Computed values

KLi2SbS4 [I-42m] by MACE-MPA-0 (machine-learned potential) => volume per atom 25.0 Å³ per atom